Simulation summary

Crystal, Symmetry, Case, Theory, Remark, Result
diamond cubic Si, Fd-3m, Bi on Si's site next to a vacancy of Si, r2SCAN, the host may rearrange around v_Si(-2), "E_b ((Bi_Si–V_Si) (q = -1) from Bi_Si (q = +1) + V_Si (q = -2), positive means attraction) 2.21 eV"
Bi2MoO6, Pca21, -, r2SCAN, -, calculated smallest direct gap including spin–orbit coupling (SOC) 2.43 eV